Within r²SCAN, an O atom (bonded to 1 In, 1 Ga and 1 Zn; to 2 In, 1 Ga and 1 Zn without the defect; 2.99 Å from the defect) at interstitial H (charge -1; as a hydroxyl; nearest metals Ga at 2.3 Å, Ga at 2.5 Å, Zn at 2.8 Å, In at 2.9 Å and In at 3.0 Å) in am-InGaZnO4 (remark: not checked against measurements; a learned potential made the glass; it may ionize in a larger cell; metals trap two of the electrons, and in HSE06 such forms are almost never as stable as charge +1; includes a lasting rearrangement of the glass; without the cell's charged background, about 0.2 eV higher per unit of positive charge; with the core hole its sign may differ) is found to have an initial-state contribution to the O 1s binding energy shift from the average over O atoms in the defect-free film of -0.23 eV and an initial-state chemical shift of the O 1s XPS binding energy from the same atom's defect-free value of -0.77 eV. An O atom (neighbours Zn at 1.99 Å (which has 4 O), In at 2.06 Å (5 O), In at 2.18 Å (6 O); 2.84 Å from the defect) at an O vacancy holding one H (charge -1; as H on metal; the missing O was bonded to 2 In and 2 Zn; nearest metals Zn at 1.5 Å, In at 2.1 Å, In at 2.2 Å, Zn at 2.4 Å and In at 3.4 Å) in amorphous oxide with a metal composition of In:Ga:Zn = 2:1:1 was studied in r²SCAN (remark: not checked against measurements; a learned potential made the glass; it may ionize in a larger cell; metals trap two of the electrons, and in HSE06 such forms are almost never as stable as charge +1; without the cell's charged background, about 0.2 eV higher per unit of positive charge; with the core hole its sign may differ), where its initial-state contribution to the O 1s binding energy shift from the average over O atoms in the defect-free film equals -0.63 eV and its initial-state chemical shift of the O 1s XPS binding energy from the same atom's defect-free value equals -0.52 eV.